With r2SCAN+rVV10, we obtain for a tetragonal BaTiO3(001) film (space group P4mm) between two short-circuited SrO-terminated SrRuO3(001) electrodes (25 cation planes thick, ending in TiO2, cubic perovskite SrRuO3 strained to fit the film, abrupt single-domain model, planes counted from the interface that the polarization points away from) (remark: not checked against measurements) a PDOS of cation plane 25 at the Fermi level of 0.072 per eV per cation.